{"compound": "GaN(10-10) surface with one NH2 on every surface Ga atom and one H on every surface N atom", "system": "etch step *NH + HCl(g) → Cl (on 1 Ga) + *NH-H (HCl splitting its H-Cl bond), computational cell spanning 0.99 nm² in the surface plane", "method": "transition-state theory on r2SCAN+rVV10", "remark": "not checked against measurements; a barrierless path may exist; a higher saddle may lie on the way; the saddle covers only a later part of the step", "common logarithm of the rate in s⁻¹ per empty site for crossing the barrier from the gas at 1 Torr and 25 °C": -18.1, "common logarithm of the rate in s⁻¹ per empty site for crossing the barrier from the gas at 1 Torr and 250 °C": -9.4, "common logarithm of the rate in s⁻¹ per empty site for crossing the barrier from the gas at 1 Torr and 600 °C": -4.7}
{"compound": "amorphous Ga-Zn oxide (Ga:Zn = 2:1)", "system": "O atom (neighbours Zn at 1.88 Å (which has 4 O), Zn at 1.91 Å (4 O), Zn at 1.95 Å (5 O); 2.32 Å from the defect) at an O vacancy (charge 0; the missing O was bonded to 2 Ga and 2 Zn; nearest metals Ga at 1.4 Å, Ga at 1.6 Å, Zn at 2.1 Å, Zn at 2.6 Å and Ga at 3.4 Å)", "method": "HSE06 on r2SCAN geometries", "remark": "such values missed their lab check; a learned potential made the glass", "C_Q (e²qQ/h) of ¹⁷O [MHz]": 5.29, "quadrupolar asymmetry": 0.39}
{"compound": "amorphous phase of In-Ga-Zn-O with 1:1:4 cation stoichiometry", "system": "In atom (bonded to 5 O; to 6 O without the defect; 3.77 Å from the defect) at interstitial H (charge -1; as H on metal; nearest metals Zn at 1.6 Å, Zn at 1.7 Å, Zn at 2.9 Å, Ga at 3.2 Å and In at 3.5 Å)", "method": "DFT (r2SCAN)", "remark": "such values missed their lab check, which had only other elements; a learned potential made the glass; usually not the lowest form at this charge; includes a lasting rearrangement of the glass", "¹¹⁵In NQCC (C_Q) [MHz]": -211, "quadrupolar asymmetry": 0.49}
{"compound": "aminated monoclinic HfO2(001), with 3.8 bridging NH2 and 3.8 bridging OH per nm²", "system": "reaction N-H* + MoO2Cl2 → N-MoO2Cl* + HCl (first ligand exchange), 1.06 nm² cell", "method": "HSE06-D3(BJ)//r2SCAN+rVV10", "remark": "r2SCAN+rVV10 missed its lab check on barriers; a higher saddle may lie on the way; a lower path may exist", "ΔE‡ (from the adsorbed state) [eV]": 1.64, "E_TS relative to separated reactants [eV]": -0.50, "reverse activation energy from an intermediate [eV]": 0.92, "overall barrier height, largest energy difference between any state and a later, higher one, counting desorption [eV]": 2.09}
{"compound": "the gas-phase dissociation Al(AsH3) → Al + AsH3", "method": "CCSD(T)//ωB97X-D3(BJ)", "remark": "not checked against measurements", "bond cleavage energy at 0 K [eV]": 0.18}
{"compound": "amorphous Al2O3 with 7.2 F per nm²", "system": "C atom (bonded to 3 H and In; one of 2 alike) of intact adsorbed InMe3, coverage 0.90 per nm²", "method": "PBEsol ΔSCF on r2SCAN+rVV10 geometries", "remark": "its lab check passed, but had no case like this; one small patch, and a learned potential made the glass; the surface is metastable, as it has a lower form; at best metastable, as a reacted form is lower; a bond of the surface opens", "C 1s BE (vs. E_vac of the adsorbate-free surface, one-point calibration to experiment) [eV]": 290.71}
{"compound": "adsorbate-free rutile-type SnO2(110)", "system": "ligand transfer O* + SO2Cl2 → O-SO2Cl* + Cl*, which hands Cl to a top Sn atom (originally bonded to 5 O), simulation cell with a 1.29 nm² cross-section parallel to the surface", "method": "transition-state theory on rev-vdW-DF2//r2SCAN+rVV10", "remark": "not checked against measurements; a higher saddle may lie on the way; sensitive to the slab's thickness; the barrier may be largely the molecule's release from another site", "log10 of the pseudo-first-order rate constant in s⁻¹ per free site, from the gas at 1 Torr and 150 °C": -1.2, "log10 of the pseudo-first-order rate constant in s⁻¹ per free site, from the gas at 1 Torr and 250 °C": -0.8, "log10 of the pseudo-first-order rate constant in s⁻¹ per free site, from the gas at 1 Torr and 350 °C": -0.5, "log10 of the surface reaction rate constant in s⁻¹ at 150 °C, from the adsorbed state": 1.2, "log10 of the surface reaction rate constant in s⁻¹ at 250 °C, from the adsorbed state": 3.4, "log10 of the surface reaction rate constant in s⁻¹ at 350 °C, from the adsorbed state": 4.9}
{"compound": "amorphous SiO2 with 4.1 OH per nm²", "system": "pentakis(dimethylamido)tantalum adsorbed on a full inhibitor layer of bis(dimethylamino)dimethylsilane (bound by SiMe2(NMe2)2 + H* → SiC4H12N* + C2H7N; 2.1 per nm²), less one molecule per cell,, 1.45 nm² cell, gas at 10 Pa", "method": "transition-state theory on optB88-vdW//r2SCAN+rVV10", "remark": "not checked against measurements; one patch of a glass that a learned potential made; the reference layer relaxed to a lower form; the slab has a lower form; with estimated vibrations", "base-10 logarithm of the equilibrium fractional coverage of the intact adsorbate at 250 °C, without reactions": -5.0}
{"compound": "the gas-phase oxidative addition Ir(acac)(CO)2 + NH3 → IrH(acac)(NH2)(CO)2", "system": "acac: acetylacetonate", "method": "ωB97X-D3(BJ)", "remark": "the path may end in a higher isomer of the product", "entropy of reaction at 298 K and 1 bar [J/(mol K)]": -143.4, "ΣZPE(products) − ΣZPE(reactants) [kJ mol⁻¹]": 1.2}
{"compound": "Sn3Ti2", "space_group": "Cmce", "system": "r2SCAN-relaxed structure, a < c < b", "method": "r2SCAN + Boltzmann transport with a constant relaxation time", "remark": "this method missed its lab check on Hall coefficients for a constant mean free path; the mean Hall coefficient's sign depends on the scattering that is assumed; so anisotropic that a polycrystal's value can lie far from the mean", "low-field Hall coefficient R_0 for H ∥ a at T = 295 K [×10⁻¹⁰ m³/C]": -2.36, "ordinary Hall coefficient R_0 at 295 K in a weak field parallel to b (negative for electron-like carriers) [×10⁻¹⁰ m³/C]": -3.82, "ordinary part of the weak-field Hall coefficient at 295 K for H//c (R_H < 0 if electron-like) [×10⁻¹⁰ m³/C]": -13.4, "direction-averaged ordinary low-field Hall coefficient R_H at 295 K (negative for electrons) [×10⁻¹⁰ m³/C]": -6.53}
{"compound": "F on O's site in amorphous InGaZnO4", "system": "at an O site originally bonded to Ga at 1.82 Å, In at 2.10 Å, In at 2.11 Å, Fermi level at the conduction band minimum, against ½F2 and ½O2", "method": "HSE06 (relaxed in HSE06)", "remark": "a learned potential made the glass; not checked against measurements; one site in one model; includes a lasting rearrangement of the glass", "E_f (q = -1) [eV]": 0.52}
{"compound": "Mg-substituted polar orthorhombic ZrO2 with Mg on 6.25% of cation sites and 3.12% of the O sites vacant to compensate it", "system": "(111) film, 0% biaxial strain, one Zr30Mg2O62 SQS", "method": "DFT (r2SCAN)", "remark": "not checked against measurements", "mean electronic dielectric constant": 4.87}
{"compound": "Zr-substituted anatase TiO2 (1 Zr on Ti sites per 8 formula units)", "system": "P-42m symmetry, under stress-free conditions", "method": "HSE06 on r2SCAN+rVV10 geometries", "remark": "not checked against measurements", "calculated electronic band gap [eV]": 3.7}
{"compound": "heavily doped InGaZnO4 (R3m) in which 3.1×10²¹ tungsten atoms per cm³ replace 25% of the indium atoms", "system": "crystal with Ga and Zn in separate layers, periodic array of neutral dopants, at the undoped r2SCAN lattice, site symmetry 3m", "method": "DFT (r2SCAN)", "remark": "not checked against measurements", "avg. NN bond length at the W atom [Å]": 2.121, "distance from W to its closest neighboring atom [Å]": 2.119, "largest distance from W to a nearest neighbor [Å]": 2.122, "displacement of the W atom from its ideal lattice site [Å]": 0.02, "magnetic moment per dopant atom [μ_B]": 2.79, "mean bond distance between the atom to be replaced and its first neighbours in the perfect host crystal [Å]": 2.188}
{"compound": "gas-phase dissociation NiH(dmap) → NiH + dmap", "system": "dmap: 1-dimethylamino-2-propoxo", "method": "ωB97M-V//ωB97X-D3(BJ)", "remark": "not checked against measurements", "bond cleavage energy at 0 K [eV]": 3.61}
{"compound": "a shorted capacitor of tetragonal (P4mm) PbTiO3 (001) between Pt(001) electrodes", "system": "17 cation planes thick, ending in TiO2, fcc Pt strained to fit the film, abrupt single-domain model, planes counted from the interface that the polarization points away from", "method": "r2SCAN+rVV10", "remark": "not checked against measurements", "out-of-plane polar displacement of cations relative to anions in cation layer 1 [Å]": 0.27, "out-of-plane polar displacement of cations relative to anions in cation layer 2 [Å]": 0.41, "out-of-plane polar displacement of cations relative to anions in cation layer 3 [Å]": 0.32, "out-of-plane polar displacement of cations relative to anions in cation layer 4 [Å]": 0.43, "out-of-plane polar displacement of cations relative to anions in cation layer 5 [Å]": 0.32, "out-of-plane polar displacement of cations relative to anions in cation layer 6 [Å]": 0.43}